DFT results

bare Ge(111), with adatoms and rest atoms (2×2), surface Ge atom (bonded to 4 Ge; level with the surface's top heavy atom; one of 3 alike) / r2SCAN+rVV10 (remark: the real surface's full reconstruction is left out) / Ge-Ge bond length (min) 2.58 angstrom / maximum bond distance r_max(Ge–Ge) 2.64 angstrom